First-principles data

Fd-3m YPt2(100) on P42/nmc HfO2(100) by r²SCAN+rVV10 with HSE06 band edges (remark: this method failed a lab check: a barrier's change between two metals on one substrate) -> n-type SBH 2.25 eV, p-type SBH 4.06 eV
P-6m2 NbN(10-10) on Fm-3m ZrN(100) by r²SCAN+rVV10 -> work of separation per unit area 2.25 J/m², shortest distance across the interface 2.24 Å, work function difference (NbN minus ZrN) 3.48 eV